Task: estimate the LAK on r2SCAN geometries result for an In atom (neighbours O at 2.06, 2.08, 2.14, 2.19 and 2.23 Å; nearest metal Zn at 3.06 Å; 5.03 Å from the defect) at interstitial H (charge 0; as H on metal; nearest metals Zn at 1.7 Å, Zn at 1.7 Å, Zn at 2.6 Å, Zn at 2.7 Å and Zn at 3.0 Å) in a-InGaZnO$_{4}$ cooled at a rate of 270 × 10¹² K/s (remark: a learned potential made the glass; the isotropic part lacks core polarization; this form is never the stable one in HSE06).
Answer: isotropic hyperfine interaction with the indium-115 nucleus -20.4 MHz, ¹¹⁵In hyperfine coupling tensor principal component (smallest in magnitude) -19.3 MHz, A$_{mid}$(¹¹⁵In) (hyperfine principal value of intermediate magnitude) -20.8 MHz and A$_{max}$(¹¹⁵In) (hyperfine principal value of largest magnitude) -21.1 MHz

Q: What does ωB97M-V//r2SCAN+rVV10 give for imidazole adsorbed on methylated amorphous SiO$_{2}$ with 2.8 Si-CH$_{3}$/nm² and 1.4 OH/nm² (model of SiOCH) (simulation cell cross-section 1.45 nm²) (remark: not checked against measurements; one patch of a glass that a learned potential made; the slab may have a lower form)?
A: The molecular adsorption energy (negative if bound) is -1.06 eV.